First-principles data

transition-state theory on r²SCAN+rVV10 predicts that the reaction [C2H5O]* + MoO2Cl2 → Cl* + [C2H5O]MoO2Cl at a full inhibitor layer of ethanol (bound by EtOH + OH* → C2H5O* + H2O; 4.7 per nm²), less one molecule per cell, on a-Ta2O5 with a surface OH coverage of 4.7 per nm² (1.27 nm² supercell, gas pressure 10 Pa) (remark: not checked against measurements; in the adsorbed product the ligand only bridges to the surface; no saddle was found; one patch of a glass that a learned potential made; the products lie above the transition state; the slab has a lower form; with estimated vibrations) has a log10 of the net rate per site in s⁻¹, ignoring competing reactions (250 °C) of 3.8, a log10 of the net rate per site in s⁻¹, ignoring competing reactions (400 °C) of 3.8 and a log10 of the net rate per site in s⁻¹, ignoring competing reactions (550 °C) of 3.3.
r²SCAN-D4//ωB97X-D3(BJ) predicts that the gas-phase dissociative electron attachment e⁻ + 2-C5F8 → CF3CCCF2CF2 + F⁻ (parent molecule: octafluoro-2-pentyne) (remark: not checked against measurements) has a thermochemical threshold energy at 0 K of 1.88 eV.
B2GP-PLYP-D3(BJ)//ωB97X-D3(BJ) predicts that the gas-phase dissociation La(iPr-fmd)2 → La(iPr-fmd) + iPr-fmd (iPr-fmd: N,N'-diisopropylformamidinato) (remark: not checked against measurements; a ground state's spin is unsure) has a bond dissociation energy at 0 K of 4.92 eV.
RPBE on r²SCAN geometries gives Ag on the C site (Ag_{C}) in Ti2CN (I4_1/amd) (chemically ordered alloy) (remark: not checked against measurements) a solution energy (against bulk Ag and diamond) of 6.13 eV.